At the r²SCAN+rVV10 level, the band of the antisymmetric B-H stretch of BH2 bonded to Ge (one mode per cell) at the reacting site after the step BH3(g) → BH2* + H* (at neighbouring atoms of two dimers in one row (bare Si and bare Ge)) on clean Si(001)-2×1 (2.4 nm² cell) (remark: the product may have lower forms) shows a harmonic wavenumber of 2688 cm-1, an anharmonic wavenumber (Morse estimate) of 2589 cm-1 and a harmonic wavenumber with D in place of H of 2013 cm-1.

At the r²SCAN+rVV10 level, the band of the Si-O stretch of OH bonded to Si (mixed with the bend of OH bonded to Si; motion of the slab's own bonds; one mode per cell) at the reacting site after the step O-H* + SiCl4 → O-SiCl3* + HCl on amorphous SiO2 surface with 4.1 OH groups per nm² (computational cell 1.5 nm² in area) (remark: such values missed their lab check in r2SCAN+rVV10; one small patch, and a learned potential made the glass; the product may have lower forms) shows a harmonic wavenumber of 902 cm-1.